We ran harmonic free energies on RPBE//rev-vdW-DF2 on Ir(111) slab with a NH3 adsorbate layer (1.03 nm² cell) (remark: rough, and ignores reactions) and found that its equilibrium coverage (200 °C, under 10 Pa of NH3) is 0.0 per nm², its equilibrium coverage (300 °C, under 10 Pa of NH3) is 0.0 per nm² and its equilibrium coverage (400 °C, under 10 Pa of NH3) is 0.0 per nm².

When an adlayer of atomic Cl on Si/Ti-terminated C54-TiSi2(131) (axes a < b < c) (1.11 nm² cell) is calculated with harmonic free energies on r²SCAN+rVV10//rev-vdW-DF2 (remark: not checked against measurements; rough, and ignores reactions; a lower bound, as no denser layer was counted), the equilibrium coverage (200 °C, under 10 Pa of Cl2) is 10.9 per nm², the equilibrium coverage (300 °C, under 10 Pa of Cl2) is 10.9 per nm² and the equilibrium coverage (400 °C, under 10 Pa of Cl2) is 10.0 per nm².

We ran harmonic free energies on rev-vdW-DF2 on Pt(111) slab with a PF3 adsorbate layer (1.29 nm² cell) (remark: rough, and ignores reactions) and found that its equilibrium coverage (200 °C, under 10 Pa of PF3) is 3.9 per nm², its equilibrium coverage (300 °C, under 10 Pa of PF3) is 3.1 per nm² and its equilibrium coverage (400 °C, under 10 Pa of PF3) is 0.0 per nm².

We ran harmonic free energies on rev-vdW-DF2 on Zn/Ni(111) adlayer system with atomic Zn (0.85 nm² cell) (remark: not checked against measurements; rough, and ignores reactions) and found that its equilibrium coverage (400 °C, under 10 Pa of Zn) is 14.2 per nm².

We ran harmonic free energies on optB88-vdW//rev-vdW-DF2 on an adlayer of NH3 on Mo/Si-terminated tetragonal MoSi2(110) (1.25 nm² cell) (remark: not checked against measurements; rough, and ignores reactions) and found that its equilibrium coverage (200 °C, under 10 Pa of NH3) is 0.8 per nm², its equilibrium coverage (300 °C, under 10 Pa of NH3) is 0.0 per nm² and its equilibrium coverage (400 °C, under 10 Pa of NH3) is 0.0 per nm².

We ran harmonic free energies on rev-vdW-DF2 on layer of F adatoms on the Si-terminated (110) surface of Mo5Si3 (1.01 nm² cell) (remark: not checked against measurements; rough, and ignores reactions; a lower bound, as no denser layer was counted) and found that its equilibrium coverage (200 °C, under 10 Pa of F2) is 17.9 per nm², its equilibrium coverage (300 °C, under 10 Pa of F2) is 17.9 per nm² and its equilibrium coverage (400 °C, under 10 Pa of F2) is 17.9 per nm².

We ran harmonic free energies on r²SCAN+rVV10//rev-vdW-DF2 on an overlayer of PF3 on Al-terminated RuAl(100) (1.07 nm² cell) (remark: not checked against measurements; rough, and ignores reactions; a lower bound, as no denser layer was counted) and found that its equilibrium coverage (200 °C, under 10 Pa of PF3) is 2.8 per nm².

When Ru(0001) slab with a PF3 adsorbate layer (1.02 nm² cell) is calculated with harmonic free energies on RPBE//rev-vdW-DF2 (remark: rough, and ignores reactions), the equilibrium coverage (200 °C, under 10 Pa of PF3) is 0.0 per nm², the equilibrium coverage (300 °C, under 10 Pa of PF3) is 0.0 per nm² and the equilibrium coverage (400 °C, under 10 Pa of PF3) is 0.0 per nm².

When an adlayer of NH3 on Rh(111) (1.01 nm² cell) is calculated with harmonic free energies on optB88-vdW//rev-vdW-DF2 (remark: rough, and ignores reactions), the equilibrium coverage (200 °C, under 10 Pa of NH3) is 0.0 per nm², the equilibrium coverage (300 °C, under 10 Pa of NH3) is 0.0 per nm² and the equilibrium coverage (400 °C, under 10 Pa of NH3) is 0.0 per nm².

We ran harmonic free energies on r²SCAN+rVV10//rev-vdW-DF2 on an adlayer of atomic I on Si-terminated NiSi2(111) (1.15 nm² cell) (remark: not checked against measurements; rough, and ignores reactions; a lower bound, as no denser layer was counted) and found that its equilibrium coverage (200 °C, under 10 Pa of I2) is 7.8 per nm², its equilibrium coverage (300 °C, under 10 Pa of I2) is 7.8 per nm² and its equilibrium coverage (400 °C, under 10 Pa of I2) is 7.8 per nm².

When NO on CoSi2(110) with mixed Co/Si termination (1.21 nm² cell) is calculated with harmonic free energies on optB88-vdW//rev-vdW-DF2 (remark: not checked against measurements; rough, and ignores reactions; a lower bound, as no denser layer was counted), the equilibrium coverage (200 °C, under 10 Pa of NO) is 9.9 per nm², the equilibrium coverage (300 °C, under 10 Pa of NO) is 9.9 per nm² and the equilibrium coverage (400 °C, under 10 Pa of NO) is 9.9 per nm².

We ran harmonic free energies on r²SCAN+rVV10//rev-vdW-DF2 on a layer of N adatoms on NiSi(010) with Ni/Si termination (lattice constants b < a < c) (1.16 nm² cell) (remark: not checked against measurements; rough, and ignores reactions; a lower bound, as no denser layer was counted) and found that its equilibrium coverage (200 °C, under 10 Pa of N2) is 6.9 per nm², its equilibrium coverage (300 °C, under 10 Pa of N2) is 6.9 per nm² and its equilibrium coverage (400 °C, under 10 Pa of N2) is 6.9 per nm².